DFT results

1. zincblende AlN with 4.17% of the cations replaced by Mg and 4.17% of the anions by O, relaxed lattice parameters and positions (zero stress), one Al46Mg2N46O2 SQS, no configurational averaging: r2SCAN+rVV10 V per cation 20.93 Å3
2. bare W(110), reaction Ru(tmm)(CO)3 → C7H5O3Ru* + H* (by C-H scission; Ru(tmm)(CO)3 = tricarbonyl(trimethylenemethane)ruthenium) at a full inhibitor layer of (dimethylamino)trimethylsilane (bound by SiMe3(NMe2) → SiC5H14N* + ½ H2; 2.0 per nm²), less one molecule per cell,, 1.48 nm² cell, gas at 10 Pa: transition-state theory on optB88-vdW//r2SCAN+rVV10 (remark: not checked against measurements; with estimated vibrations) log10 of the forward rate constant from the adsorbed state (s⁻¹) at 250 °C 7.7
3. MoO2Cl2 over a complete fcc-hollow H adlayer on Co(0001), molecular adsorption, coverage 1.19 nm⁻²: r2SCAN+rVV10 (remark: not checked against measurements) adsorption energy (negative if bound) -0.46 eV
4. aqueous conversion of [Ni(C2H8N2)2(H2O)2]²⁺ (octahedral, triplet, ligand bound by 4 amine N) to [Ni(C2H8N2)2]²⁺ (square planar, singlet, ligand bound by 4 amine N), balanced by liquid water; ligand, in any protonation state: ethylenediamine: PBE0-D3(BJ)/SMD//B3LYP-D4 with no outer waters (remark: not checked against measurements) Gibbs energy change under standard-state conditions at 25 °C 31.1 kJ mol⁻¹